DFT results

According to HSE06 hybrid DFT, anticotunnite lithium oxide (under biaxial strain of -3% in the (100) plane) has a longest center-to-vertex distance in the Li coordination polyhedron of 2.087 Å and a strain perpendicular to the (100) plane of 1.130 %.
At the HSE06 hybrid DFT level, LiH3N3C3S3Cl [R3m] shows an enthalpy of formation of -0.3 eV/atom.